{"compound": "amorphous In-Ga-Zn-O (In:Ga:Zn = 1:1:2)", "system": "O atom (neighbours Ga at 1.81 Å (which has 4 O), In at 2.13 Å (5 O), In at 2.19 Å (5 O); 2.43 Å from the defect) at interstitial H (charge -1; as H on metal; nearest metals In at 1.8 Å, In at 2.0 Å, In at 2.9 Å, Zn at 3.0 Å and Zn at 3.0 Å)", "method": "r2SCAN", "remark": "such values missed their lab check; a learned potential made the glass; usually not the lowest form at this charge; includes a lasting rearrangement of the glass", "nuclear quadrupole coupling constant C_Q of ¹⁷O [MHz]": 3.80, "quadrupole asymmetry parameter η": 0.54}
{"compound": "bare RuAl (110) substrate", "system": "F atom (bonded to Al of the surface) of reacted XeF2 (split into Xe (on Ru), F (on Al) and F (on Al and Ru)), adsorbed at an areal density of 1.00/nm²", "method": "r²SCAN ΔSCF on r²SCAN+rVV10 geometries", "remark": "its lab check passed, but had no case like this; other products may be lower", "EB(F 1s) (EF = 0, calibrated to one experimental line) [eV]": 684.09}
{"compound": "OH-terminated amorphous HfO2 (6.7 OH nm⁻²)", "system": "reaction O-[C6H11]* + Hf(NMe2)4 → O-Hf(NMe2)3* + [C6H11]NMe2 (Hf(NMe2)4 = tetrakis(dimethylamido)hafnium) at a full inhibitor layer of 3-hexyne (bound by hexyne + H* → C6H11*; 2.5 per nm²), less one molecule per cell,, 1.19 nm² periodic slab model", "method": "optB88-vdW//r²SCAN+rVV10", "remark": "not checked against measurements; one patch of a glass that a learned potential made", "reaction energy to the adsorbed products, relative to the separated reactants [eV]": -1.77}
{"compound": "amorphous In-Ga oxide (In:Ga = 3:1)", "system": "In atom (bonded to 6 O; 3.10 Å from the defect) at an O vacancy holding one H (charge +1; as H on metal; the missing O was bonded to 1 In and 2 Ga; nearest metals Ga at 1.8 Å, Ga at 2.2 Å, In at 2.3 Å, In at 3.2 Å and Ga at 3.2 Å)", "method": "r2SCAN", "remark": "not checked against measurements; a learned potential made the glass; without the cell's charged background, about 0.2 eV higher per unit of positive charge; with the core hole its sign may differ", "initial-state In 1s core-level shift (CLS) from the mean In binding energy in the defect-free film [eV]": 0.32, "In 1s BE shift (initial state only, same atom, defective minus pristine) [eV]": 0.07}
{"compound": "bare Ag(111) following chlorine adsorption, 20.8 × 10¹⁴ cm⁻² Cl added", "system": "in-plane supercell area: 0.86 nm2", "method": "r²SCAN+rVV10", "remark": "a rebuilt layer, which a real surface needn't reach; from a provisional projection", "baseline mean ICOHP per surviving Ag–Ag back bond, prior to modification, surface Ag that goes on to bond 3 added Cl [eV]": -0.61, "ICOHP_avg,after of retained Ag–Ag back bonds for surface Ag coordinated by 3 added Cl [eV]": -0.62}
{"compound": "hydroxylated bixbyite In2O3(111), with 3.4 bridging OH per nm²", "system": "reaction O-H* + In(NMe2)3 → O-In(NMe2)2* + HNMe2 (first ligand exchange), 1.78 nm² cell", "method": "rev-vdW-DF2//r²SCAN+rVV10", "remark": "r2SCAN+rVV10 missed its lab check on barriers; no saddle was found; the barrier from the intact adsorbed state is unknown; the path is probably at a poor site", "overall energy barrier including desorption (largest rise from any state to a later one) [eV]": 0.77}
{"compound": "gas-phase formation of WO(C2H5)Cl3 and Zn(C2H5)Cl from WOCl4 and Zn(C2H5)2 via ligand exchange", "method": "transition-state theory with Eckart tunneling on PBE0-D3(BJ)//ωB97X-D3(BJ) (ωB97X-V for some structures)", "remark": "not checked against measurements; overstated, as the saddle lies below the reactants; another path may be far faster", "log10 rate constant (cm3 molecule-1 s-1, 100 °C, high-P limit)": -13.0, "log10 rate constant (cm3 molecule-1 s-1, 200 °C, high-P limit)": -13.6, "log10 rate constant (cm3 molecule-1 s-1, 300 °C, high-P limit)": -13.9, "log10 rate constant (cm3 molecule-1 s-1, 400 °C, high-P limit)": -14.1}
{"compound": "bare Rh(111)", "system": "F atom (bonded to C; one of 3 alike) of intact adsorbed CF3, coverage 1.01 per nm²", "method": "r²SCAN on r²SCAN+rVV10 geometries", "F Bader charge (ground state) [e]": -0.68, "Q_Bader of F (final state, incl. core-hole charge) [e]": 0.02, "screening electrons gained by the adsorbate with the core hole (Bader count, which overstates charge transfer)": 0.46}
{"compound": "sixfold-coordinated site on GaF3(01-12)", "system": "reaction Ga* + 3 F* + CH4(g) → Ga vacancy + GaF2(CH3)(g) + HF(g) at a top Ga atom (originally bonded to 6 F), in-plane supercell area: 2.01 nm2", "method": "r²SCAN+rVV10", "remark": "this method missed its lab check on which materials etch", "overall energy of reaction per atom etched [eV]": 5.22}
{"compound": "near-interfacial oxygen vacancy in the SiO2/GaN(1-100) system", "system": "a-SiO2 side, 5.4 Å from interface 2, site with 2 Si nearest neighbors", "method": "TASK", "remark": "one site in one model; shallow levels aren't counted", "charge state with minimum formation energy at the GaN VBM [e]": 2, "charge state with the lowest formation energy for EF at the CBM of GaN [e]": 0.00}
{"compound": "atomically adsorbed hydrogen on the Si termination of tetragonal MoSi2(112) after preadsorption of 9.7 Si atoms per nm²", "system": "periodic surface cell of 1.24 square nanometres", "method": "rev-vdW-DF2", "remark": "the surface itself rearranges; the layer has a lower arrangement that the search missed", "net atoms-in-molecules (AIM) charge of the adsorbate [e]": -0.62, "Δφ on adsorption [eV]": 0.03, "harmonic ν_max of the adsorbate [cm⁻¹]": 2037}
{"compound": "reaction Pt(MeCp)(CH3)* → Pt(CH3)* + (MeCp)* on Si-terminated PtSi(011) (axes b < a < c)", "method": "harmonic transition-state theory on RPBE//rev-vdW-DF2", "remark": "the saddle has no imaginary mode on a rigid slab", "log10 of the forward rate constant in s⁻¹ at 200 °C": 11.5, "log10 of the forward rate constant in s⁻¹ at 300 °C": 11.8, "log10 of the forward rate constant in s⁻¹ at 400 °C": 12.0, "log10 of the reverse rate constant in s⁻¹ at 300 °C, per site at unit coverages": 5.5}
{"compound": "polar orthorhombic (Pca21) Hf0.5Zr0.5O2 with Fe on 6.25% of the cation sites and compensating vacancies on 1.56% of the O sites", "system": "cell relaxed to zero stress, single Hf15Zr15Fe2O63 SQS, lowest-energy polarization inversion path found with no imposed uniformity, 32 f.u.", "method": "HSE06 on r²SCAN+rVV10 geometries", "remark": "not checked against measurements", "ΔEsw (switching barrier) [meV per formula unit]": 36.0}
{"compound": "gas-phase dissociative attachment (e + Ir(NH2) → NH2 + Ir⁻)", "method": "B2GP-PLYP-D3(BJ)//ωB97X-D3(BJ)", "remark": "not checked against measurements", "minimum energy thermochemically required for the reaction at 0 K [eV]": 1.60}
{"compound": "Si adatom on the Lu-terminated (010) surface of CrB-type LuSi", "system": "most stable termination, unreconstructed", "method": "RPBE", "remark": "not checked against measurements; this ideal face wouldn't be stable in equilibrium", "effective formation energy (stoichiometric bulk reference, 300 °C) [eV]": -0.45}
{"compound": "the reaction CH2CH(O)CHC* + O* → CHCH(O)CHC* + OH* on Ir(111)", "method": "harmonic transition-state theory on r²SCAN+rVV10//rev-vdW-DF2", "remark": "the same calculation in rev-vdW-DF2 missed its lab check on barriers; a much lower path may exist", "log10 k_fwd (s⁻¹ per site, unit coverages) at 200 °C": -3.1, "log10 k_fwd (s⁻¹ per site, unit coverages) at 300 °C": -0.3, "log10 k_fwd (s⁻¹ per site, unit coverages) at 400 °C": 1.7, "log10 of the reverse rate constant in s⁻¹ at 300 °C, per site at unit coverages": 4.7}
{"compound": "4H-silicon carbide", "space_group": "P63mc, no. 186", "system": "palladium replacing silicon (PdSi), hexagonal Si position in the 4H lattice, charge q = -1, 3 unpaired e⁻", "method": "r²SCAN + T-matrix", "remark": "not checked against measurements; the defect's scattering is probably a little low; a weak resonance can come from the cell's size; leaves out scattering by the defect's spin or reorientation", "resonant frequency of phonon–defect scattering [THz]": 3.9}
{"compound": "perovskite SrHfO3 with 1 substitutional Sr_Hf and 1 V_O in 8 formula units", "system": "stress-free P1 cell, most stable ordering found, pseudocubic frame with a ≤ b ≤ c, single-domain state at 0 K, strain held fixed", "method": "LDA", "remark": "the same calculation in r2SCAN+rVV10 missed its lab check", "orientationally averaged static dielectric constant": 26.9, "a-axis static dielectric constant": 26.0, "static relative permittivity along the b axis": 28.2, "static εr along c": 26.5}
{"compound": "boron nitride", "space_group": "F-43m, no. 216", "system": "carbon replacing nitrogen (CN)", "method": "r²SCAN with HSE06 band edges", "remark": "a further charge may be stable; this method missed its lab check", "most positive stable charge [e]": 0.00, "minimum stable charge state [e]": -1}
{"compound": "oxidative reaction between the HO2⁻ ion and the Ge–H bond of Ge(SiH3)2F–H (model cluster for SiGe) in aqueous medium", "system": "1 M etchant, +3 explicit H2O, multi-step oxidation", "method": "ωB97M-V/C-PCM//B3LYP-D4", "remark": "this method missed its lab check; no saddle was found, so a constrained structure stands in for it", "G(TS1) − G(separated reactants) for Ge–O formation at 25 °C [kJ/mol]": 17.1}
{"compound": "SiO2 (amorphous, dried, strained and exposed Si, free OH: 1.4/nm²)", "system": "surface Si atom (bonded to 4 O, and to O of the adsorbate; 1.5 Å below the adsorbate-free surface's top heavy atom) beside intact adsorbed BuOH, adsorbed at an areal density of 0.69/nm²", "method": "HSE06 ΔSCF on r²SCAN+rVV10 geometries", "remark": "its lab check passed, but had no case like this; one small patch, and a learned potential made the glass; the surface is metastable, as it has a lower form", "binding energy Eb of the silicon 2p3/2 level with respect to the vacuum level of the surface without adsorbates (calibrated to one measured line) [eV]": 109.59, "XPS chemical shift of Si 2p3/2 from the substrate component [eV]": 0.74}
{"compound": "2-atom Al cluster on Ru(0001), with a full layer of H in fcc hollows", "system": "before reaction with the surface", "method": "r²SCAN+rVV10", "remark": "this method missed its lab check; rests on an intact structure that is metastable against reacting with the surface", "energy of the heaped or upright form less the flat-lying form [eV]": 1.74}
{"compound": "reaction TiF4(g) + 5/2 [AlI3]2(g) + 13/2 H2(g) → Al3Ti(s) + 2 AlF2I(g) + 13 HI(g)", "method": "r²SCAN+rVV10//rev-vdW-DF2", "remark": "this method missed its lab check, putting depositions too far uphill", "reaction energy (electronic) [eV]": 14.26, "ΔG at 200 °C with each gas at 1 bar [eV]": 10.11, "ΔG at 300 °C with each gas at 1 bar [eV]": 9.35, "ΔG at 400 °C with each gas at 1 bar [eV]": 8.61}
{"compound": "amorphous Ti42C17N41 with one added Ir atom", "system": "relaxation started from the biggest holes in the network, averaged over sites", "method": "PBEsol on r²SCAN geometries", "remark": "not checked against measurements; a learned potential made the glass", "formation energy in the Ir-rich limit (bulk Ir reference) [eV]": 0.58}